[r²SCAN molecular dynamics] pristine W(110) after an uptake of 7.1 Cl atoms nm⁻², recoil ejection of WCl2 from the surface, outward-normal kick to the whole WCl2 group incl. shared ligands, 10 W-W and 4 Cl-W bonds to the surface, W 1.93 Å below the highest atom, 0.85 nm² cell, 0 K, single trajectory at 11.87 eV recoil: sum of the sphere-projected local magnetic moments on the WCl2 at 207.97 fs = 3.11 Bohr magnetons, sum of the sphere-projected local magnetic moments on the WCl2 at 283.88 fs = 3.25 Bohr magnetons